First-principles data

formula & space group & system & functional & remark & E$_{form}$ at the VBM (q = +1) [eV] & E$_{form}$ at the VBM (q = -1) [eV] \\
\hline
tetragonal PbTiO3 & P4mm & Tl on Pb's site, in the growth that favours it most & r²SCAN with HSE06 band edges & further charges may be stable & 0.26 & 1.60 \\